crystal & case & functional & remark & adsorption free energy in the harmonic approximation at 200 °C and 10 Pa [eV] & adsorption free energy in the harmonic approximation at 300 °C and 10 Pa [eV] & adsorption free energy in the harmonic approximation at 400 °C and 10 Pa [eV] \\
\hline
SiI₃CH₃ adsorbed on the Si-terminated (112) surface of tetragonal MoSi₂ & - & optB88-vdW//rev-vdW-DF2 & the same calculation in rev-vdW-DF2 missed its lab check on binding energies & 0.46 & 0.73 & 0.99 \\
SiF4 adsorbed on Si-terminated Mo3Si(110) & - & r2SCAN+rVV10//rev-vdW-DF2 & the same calculation in rev-vdW-DF2 missed its lab check on binding energies & 0.80 & 1.01 & 1.21 \\
atomic I adsorbed on Si-terminated IrSi(011) (axes b < a < c) & - & r2SCAN+rVV10//rev-vdW-DF2 & the same calculation in rev-vdW-DF2 missed its lab check on binding energies & -1.68 & -1.48 & -1.28 \\
Al(CH3)3 adsorbed on Al-terminated RuAl(100) & - & r2SCAN+rVV10//rev-vdW-DF2 & the same calculation in rev-vdW-DF2 missed its lab check on binding energies & -0.24 & 0.05 & 0.34 \\
NO adsorbed on Cu(111) & - & rev-vdW-DF2 & this method missed its lab check on binding energies & -0.06 & 0.18 & 0.42 \\
MoO2(acac)2 adsorbed on Mo(321) & acac: acetylacetonate & rev-vdW-DF2 & this method missed its lab check on binding energies; some starts fell apart, so it may be short-lived & -5.12 & -4.76 & -4.41 \\
TiCl₄ adsorbed on Al-terminated γ-TiAl(110) & - & r2SCAN+rVV10//rev-vdW-DF2 & the same calculation in rev-vdW-DF2 missed its lab check on binding energies; the slab's lower magnetic state isn't used & -1.28 & -1.01 & -0.75 \\
MoCl4 adsorbed on Si-terminated Mo5Si3(110) & - & optB88-vdW//rev-vdW-DF2 & the same calculation in rev-vdW-DF2 missed its lab check on binding energies; a bond is so stretched that an adsorbate may be little more than its pieces; some starts fell apart, so it may be short-lived & -1.99 & -1.69 & -1.40 \\